First-principles data

Within r2SCAN meta-GGA, TiAg$_2$ (P4/nmm, no. 129) is found to have an electrons per atom (filled shells, Ti 3d) of 2.9, a band centre from the Fermi level (filled shells, Ti 3d) of -1.27 eV, an electrons per atom (filled shells, Ag 4d) of 9.8 and a band centre from the Fermi level (filled shells, Ag 4d) of -4.86 eV.